Calculated properties

Calculations on a neutral vacancy on the Cs sublattice in Cs<sub>2</sub>Pt<sub>2</sub>NiSe<sub>4</sub> (cesium platinum nickel selenide) (space group Fmmm) (36-site supercell, all Δμ = 0 relative to the elemental phases) with PBEsol yield a defect formation enthalpy ΔH<sub>f</sub> of 2.51 eV.
Calculations on a neutral native Tl interstitial in TlNiGaF<sub>6</sub> (thallium nickel gallium fluoride) (space group P312) (27-atom supercell) with PBEsol yield a M<sub>tot</sub> per cell of 5 Bohr magnetons and a largest single-site spin moment (m<sub>max</sub>) of 1.511 Bohr magnetons.
Calculations on a neutral Ti interstitial in HfTiN (space group P3m1) (27-atom cell, from the pure elements) with r2SCAN yield a defect formation enthalpy ΔH<sub>f</sub> of 3.85 eV.
With HSE06, we obtain for intermetallic PdIn<sub>6</sub> (space group P4/mmm) a DOS near E<sub>F</sub> (about ±0.4 eV) of 0.401 states/eV per atom.
With N12, we obtain for a neutral vacancy on the Hf sublattice (next to 10 Cu, 2 Ga and 2 Hf) in intermetallic Hf<sub>2</sub>Cu<sub>3</sub>Ga (space group Fmmm) (36-site supercell, all Δμ = 0 relative to the elemental phases) (remark: doubtful: it includes the strain energy of another functional's geometry) a defect formation enthalpy ΔH<sub>f</sub> of 3.02 eV.
With BLYP+D3, we obtain for the (11-20) surface of RbTlS (space group P3m1) (6.4 Å film) an EA of 1.72 eV.
Calculations on Sn substituting for Bi in As1 Bi1 K4 Na2 (space group P-6m2) (site fraction 1/4) with r2SCAN yield an a-axis lattice constant of 5.519 Å, a unit-cell edge length c of 10.94 Å, an average bond length at the dopant site (3 nearest neighbors) of 3.205 Å and a ΔV/V (per-atom volumes) of 0.624 %.
Calculations on a neutral vacancy on the Sb sublattice in Ag<sub>6</sub>InSb (silver indium antimonide) (space group P4/mmm) (32-atom supercell) with LDA yield a DOS near E<sub>F</sub> (about ±0.4 eV) of 0.279 states/eV per atom.